First-principles data

ordered Mg0.2Zn0.8Te (space group No. 156) by AMSET without the carriers' screening of phonons (r2SCAN's bands fitted to HSE06's, with spin-orbit coupling) → thermoelectric power factor (PF) anisotropy ratio, best/worst axis, with electron doping optimised for the best axis (AMSET, T = 900 K) 40.4, AMSET power factor at 900 K and optimal electron doping along the most favourable axis 21.2 μW/(cm K²), σ (AMSET, n_e = 10¹⁹ cm⁻³, T = 900 K) 104 S/cm, AMSET-calculated mobility at 900 K for an electron concentration of 10¹⁹ cm⁻³ 65 cm² V⁻¹ s⁻¹
chalcopyrite CuAlS2, temperature: 900, carriers: electrons, doping: 19 by r2SCAN → thermoelectric power factor (PF) anisotropy ratio, best/worst axis, with electron doping optimised for the best axis (AMSET, T = 900 K) 1.1, peak dimensionless figure of merit for electron carriers at 900 K with an assumed phonon thermal conductivity κ_ph 1.15, conduction-band deformation potential 3.6 eV, ε_inf specified in the AMSET settings 6.0, AMSET input static dielectric constant ε_0 7.9, effective polar phonon energy 54 meV
SrLa2O4 (space group No. 227), temperature: 900, carriers: electrons, doping: 19 by r2SCAN → thermoelectric power factor (PF) anisotropy ratio, best/worst axis, with electron doping optimised for the best axis (AMSET, T = 900 K) 1.0, peak dimensionless figure of merit for electron carriers at 900 K with an assumed phonon thermal conductivity κ_ph 0.28, conduction-band deformation potential 2.3 eV, ε_inf specified in the AMSET settings 3.6, AMSET input static dielectric constant ε_0 16.8, effective polar phonon energy 59 meV
Sr2Sn (space group Pnma), temperature: 900, carriers: electrons, doping: 19 by r2SCAN → thermoelectric power factor (PF) anisotropy ratio, best/worst axis, with electron doping optimised for the best axis (AMSET, T = 900 K) 1.9, peak dimensionless figure of merit for electron carriers at 900 K with an assumed phonon thermal conductivity κ_ph 0.71, conduction-band deformation potential 2.3 eV, ε_inf specified in the AMSET settings 13.4, AMSET input static dielectric constant ε_0 23.7